compound & case & theory & ²⁷Al quadrupolar coupling constant [MHz] & site spin magnetisation (Voronoi-cell integration) [electrons] \\
\hline
AlN (aluminium nitride) & substitutional Cr impurity at the Al site, charge -2, spin 5/2, about C3v symmetry, nucleus: Al with 4 N at 1.87 to 1.90 Å, 5.3 Å from the atom with the most spin, mean of 6 alike & DD-PBE0 on HSE06 geometries & 2.18 & 0.002 \\